Computed values

r2SCAN meta-GGA predicts that Zr2TiNi3PdAs4 in Pm, no. 6 has a Ni–As nearest-neighbor distance of 2.34 Å, a Pd–As nearest-neighbor distance of 2.47 Å, a Zr–As nearest-neighbor distance of 2.60 Å and a Ti–As nearest-neighbor distance of 2.66 Å.

r2SCAN meta-GGA predicts that Ag3Bi3AlS8 in R-3m has an Ag 4d projected DOS at the Fermi level (states/eV per Ag atom) of 0.23, a Bi 6s projected DOS at the Fermi level (states/eV per Bi atom) of 0.14, a Bi 6p projected DOS at the Fermi level (states/eV per Bi atom) of 0.044, an Al 3p projected DOS at the Fermi level (states/eV per Al atom) of 0.006 and a S 3p projected DOS at the Fermi level (states/eV per S atom) of 0.38.

r2SCAN meta-GGA predicts that CsPu2O8 in P1 has a me* (3° from [100]) of 36 mₑ.

r2SCAN meta-GGA predicts that TiCoCuGa in F-43m has a magnetic moment per atom of 0.00 μB per atom.

r2SCAN meta-GGA gives WRuIr2 intermetallic in Cmcm, no. 63 a (ρλ)_max (worst transport axis) of 14.6 ×10⁻¹⁶ Ω m².

HSE06 hybrid DFT predicts that CuC6H8O4·2H2O in P-1, no. 2 has a calculated band-gap energy of 4.09 eV.

r2SCAN+rVV10 gives ordered Hg0.5Cd0.5Se0.5S0.5 in R3m, no. 160 a VB1–VB2 splitting of 0.00 eV.

r2SCAN meta-GGA gives V3CrAl2 intermetallic in Cmmm, no. 65 a formation energy of -0.18 eV per atom.

r2SCAN meta-GGA gives CsNO3 in P31 an electron DOS effective mass of 9.5 mₑ, a NC (300 K) of 7.4e+20 per cm³, an energy of the next conduction band above the lowest one of 0.00 eV, a hole density-of-states effective mass of 42 mₑ, a NV (300 K) of 6.8e+21 per cm³ and a VB1–VB2 splitting of 0.00 eV.

r2SCAN meta-GGA gives Ni2Zn2Ga intermetallic in C2/m, no. 12 a C44 of 57.2 GPa, a C55 of 52.9 GPa, a C66 of 97.0 GPa, a C15 of 48.9 GPa, a C25 of -38.6 GPa and a C35 of -6.3 GPa.

r2SCAN+U+rVV10 gives FeScO2Cl2 in Pmm2, no. 25 a hole density-of-states effective mass of 4.8 mₑ, a NV (300 K) of 2.6e+20 per cm³ and a splitting between the top valence band and the next same-spin band of 0.10 eV.

r2SCAN meta-GGA gives Y3Fe6CoNi2 intermetallic in R-3m, no. 166 a slope of ln(magnetic moment) vs. ln(volume) of 0.83 and a B of 110 GPa.

r2SCAN meta-GGA gives Ba2Mg6ZnIn intermetallic in R-3m, no. 166 a Mg–Zn nearest-neighbor distance of 2.61 Å, a Mg–In nearest-neighbor distance of 2.93 Å and a Ba–Mg nearest-neighbor distance of 3.84 Å.

r2SCAN meta-GGA predicts that Nb4Cr2C3P3 in C2/c, no. 15 has a DOS(EF) of 0.38 per eV per atom.

r2SCAN meta-GGA predicts that osmium germanide (OsGe2) in C2/m, no. 12 has an imaginary part of the dielectric constant due to interband transitions at 3 eV of 18 and an imaginary part of the dielectric constant due to interband transitions at 5 eV of 19.

r2SCAN+U gives zinc cobalt fluoride (Zn2CoF6) in R3, no. 146 a bulk modulus K of 68 GPa.

r2SCAN meta-GGA gives potassium barium palladium fluoride (KBaPdF6) in Cm, no. 8 a formation energy of -2.80 eV per atom.

r2SCAN meta-GGA gives thallium copper zirconium selenide (Tl2Cu2ZrSe4) in C2/m, no. 12 a hole effective mass along b of 0.35 mₑ, a mh* along a of 1.4 mₑ and an effective mass of holes along c* of 25 mₑ.

r2SCAN meta-GGA gives YAg3Pd4O12 in Im-3 an Ag 4d projected DOS at the Fermi level (states/eV per Ag atom) of 0.49, an Y 4d projected DOS at the Fermi level (states/eV per Y atom) of 0.080, a Pd 4d projected DOS at the Fermi level (states/eV per Pd atom) of 0.77 and an O 2p projected DOS at the Fermi level (states/eV per O atom) of 0.33.

r2SCAN meta-GGA gives BiOTeSe2 in P4/nmm, no. 129 a Te 5s electron count per atom (filled states) of 1.9, a mean energy of the filled tellurium 5s states measured from the Fermi level of -12.00 eV, a Te 5p electron count per atom (filled states) of 3.2, a mean energy of the filled tellurium 5p states measured from the Fermi level of -4.15 eV, a Se 4p electron count per atom (filled states) of 4.4 and a mean energy of the filled selenium 4p states measured from the Fermi level of -3.00 eV.

HSE06 hybrid DFT predicts that Na2CdSn intermetallic in P63/mmc, no. 194 has a calculated energy gap including spin-orbit interaction of 0.00 eV.

r2SCAN meta-GGA predicts that niobium nickel antimonide (NbNi9Sb2) in P4/mmm, no. 123 has a Nb 4d electron count per atom (filled states) of 4.3, a mean energy of the filled niobium 4d states measured from the Fermi level of -3.73 eV, a Ni 3d electron count per atom (filled states) of 8.9, a mean energy of the filled nickel 3d states measured from the Fermi level of -2.24 eV, a Sb 5s electron count per atom (filled states) of 1.6 and a mean energy of the filled antimony 5s states measured from the Fermi level of -11.11 eV.

r2SCAN meta-GGA gives DyMgAg intermetallic in P-62m, no. 189 a Dy 5d projected DOS at the Fermi level (states/eV per Dy atom) of 1.34 and an Ag 4d projected DOS at the Fermi level (states/eV per Ag atom) of 0.051.

r2SCAN+U gives rubidium uranium fluoride (Rb3UF8) in I4/mmm, no. 139 a Rb 4p electron count per atom (filled states) of 6.0, a Rb 4p-band center vs. VBM (occupied states) of -8.63 eV, a U 6d electron count per atom (filled states) of 1.3, a U 6d-band center vs. VBM (occupied states) of -4.51 eV, a U 5f electron count per atom (filled states) of 2.3 and a U 5f-band center vs. VBM (occupied states) of -2.25 eV.